DFT results

Na2LiCoH6 (space group P-3m1) was studied in hybrid DFT (HSE06), where its calculated E<sub>g</sub>^dir equals 4.272 eV. the Au<sub>8</sub>Ag<sub>3</sub>Al<sub>2</sub>(010) surface (space group Cmmm) (thickness t = 7.5 Å) was studied in hybrid DFT (HSE06), where its N(E) within ~0.2 eV of E<sub>F</sub> equals 0.205 states/eV per atom. Within DFT (r2SCAN), Hg<sub>2</sub>SrZnO<sub>4</sub> (space group P2/m) (remark: doubtful) is found to have a directional harmonic mean hole mass ⟨1/m<sub>h</sub>*⟩⁻¹ of 1.210 m0. Nb3Si2 (space group P4/mbm) was studied in DFT (r2SCAN), where its cell length a equals 6.728 angstrom, its lattice parameter c equals 3.509 angstrom, its ρ<sub>calc</sub> equals 7.002 g/cm³, its average nearest-neighbor distance equals 2.537 angstrom and its smallest interatomic separation equals 2.422 angstrom.